Calculated properties

ordered YAs0.25P0.75 (space group R-3m); r2SCANh; D_calc: 4.66 g/cc
H4 Mo1 Ti1 (space group R-3m); r2SCAN; V/N: 7.1 Å³ per atom
Cs2Cu2TiS4 (space group P42/mcm); PBE; net magnetic moment μ: 0.00 μB per atom
KNaCoO3 (space group P21); r2SCAN+rVV10; ΔEf: -1.48 eV per atom